DFT results

| Compound | Symmetry | System | Theory | Remark | Result |
|---|---|---|---|---|---|
| Au6Pd4Ni | C2/m | - | GGA-PBEsol | - | formation energy from the elements -0.05 eV atom⁻¹ |
| Mn3Nb3GeSiB | P-6 | - | r²SCAN | - | largest local moment 2.86 μB; magnetisation μ0M 0.00 T; absolute spin polarisation at the Fermi level 0.00 %; energy by which FM order is favored over the best competing order -49 meV per magnetic atom |
| TiSi | Cmcm | - | r²SCAN | - | average volume per atom 14.8 Å³/atom |
| Sn2Rh2FeTi2 | P-4m2 | - | r²SCAN | - | bulk modulus K 156 GPa |
| SnCrSeO4 | P1 | - | r2SCAN+U+rVV10 | - | magnetic moment per atom 0.03 Bohr magnetons per atom |
| VSn2MgO6 | P-1 | - | r2SCAN+U | - | average volume per atom 12.6 Å³/atom |
| Pr2RhPt3 | R-3m | - | r²SCAN | - | formation energy from the elements -1.02 eV atom⁻¹ |
| Zr2Nb4Mn7 | R-3m | (10-14) surface | r²SCAN | - | surface energy per unit area 2.12 J/m^2 |
| Pt2HfMgSb2 | Pmn21 | - | r2SCAN+rVV10 | - | average volume per atom 20.0 Å³/atom |
| Na2W4O13 | P-1 | - | r²SCAN | - | average volume per atom 13.3 Å³/atom |
| Cr2O7P | P1 | - | r2SCAN+U | - | average volume per atom 13.6 Å³/atom |
| CrVGe2 | P21/m | - | r²SCAN | - | formation energy from the elements -0.06 eV atom⁻¹ |
| RuFeY | Imma | - | r²SCAN | - | average volume per atom 17.3 Å³/atom |
| FeCo3Rh4Si4 | Pm | - | GGA-PBEsol | the magnetic order is undecided | magnetic moment per atom 0.00 Bohr magnetons per atom |
| ZrBaSe3 | Pnma | - | r²SCAN | - | magnetic moment per atom 0.00 Bohr magnetons per atom |
| Cr8Cd3GeS16 | P-4m2 | (001)-oriented surface | r²SCAN | may be polar | surface energy per unit area 0.74 J/m^2 |
| W3Al2N6 | P6322 | - | AFQMC on the volume (with the RPA's size correction) | - | AFQMC bulk modulus 277 GPa; AFQMC equilibrium volume 9.66 Å³/atom; AFQMC volume correction -0.4 % |
| Cr3Tb3Te4 | Pm | - | r²SCAN | - | shear modulus 15 GPa; Young's modulus (Y) 41 GPa |
| LiMnGaF6 | P321 | - | HSE | - | largest local moment 4.27 μB; magnetisation μ0M 0.19 T; energy by which FM order is favored over the best competing order 0.0 meV per magnetic atom |
| Mg3MnFe4Mo4O16 | C2/m | - | r2SCAN+U | - | shear modulus 67 GPa; Young's modulus (Y) 178 GPa |
| CrAuCuO5 | P-1 | - | r2SCAN+U | - | largest local moment 0.53 μB; magnetisation μ0M 0.00 T; energy by which FM order is favored over the best competing order -2 meV per magnetic atom |
| Fe14Mn2CaO24 | C2/m | - | r2SCAN+U | - | E(lowest collinear) − E(noncollinear) 0.0 meV per magnetic atom; stabilisation energy of non-collinear magnetic order at fixed crystal structure 0.0 meV per magnetic atom; E(lowest coplanar or collinear) − E(noncoplanar) 0.0 meV per magnetic atom; energy gain ΔE of the lowest spin order identified, collinear or noncollinear, vs. the candidate's own order 0.0 meV per magnetic atom; net magnetic moment per magnetic atom with unconstrained spin directions 2.50 μB; magnetisation μ₀M with spins free to rotate 1.00 T |
| GeVO4 | Cmmm | double counting: following, bands: r2scan, kelvin: 600 | r2SCAN+DMFT at 600 K | - | relative spectral weight of the magnetic ions at the poorer edge of that gap 84 % |
| NaBiCu2F8 | I422 | - | r2SCAN+U | - | largest local moment 0.79 μB; magnetisation μ0M 0.00 T; energy by which FM order is favored over the best competing order -1 meV per magnetic atom |
| MoCs8As14S4 | C2 | - | r2SCAN+rVV10 | - | formation energy from the elements -0.64 eV atom⁻¹ |
| Fe4TaP2 | P42/mnm | - | r²SCAN | - | mass density 9.21 g cm⁻³; E_compound − E_competing phases 102 meV per atom; cohesive energy 5.13 eV atom⁻¹; total density of states (TDOS) at EF 0.49 per eV per atom |
| Ru2ZrO5 | Pmn21 | - | r²SCAN | - | largest local moment 1.01 μB; magnetisation μ0M 0.05 T; absolute spin polarisation at the Fermi level 11 % |
| NiGe2O5 | P-1 | - | r2SCAN+U | - | computed band gap 2.46 eV |
| Ca2NiAg | Imma | - | r²SCAN | - | formation energy from the elements -0.17 eV atom⁻¹ |
| La3Au5Si2 | P-6m2 | no spin | r²SCAN | - | formation energy from the elements -0.77 eV atom⁻¹ |
| TaTiMgNaO6 | P21 | - | GGA-PBEsol | - | average volume per atom 10.6 Å³/atom |
| NiAuO5N | P21/c | - | r2SCAN+rVV10 | - | largest local moment 1.57 μB; magnetisation μ0M 0.00 T; energy by which FM order is favored over the best competing order -18 meV per magnetic atom |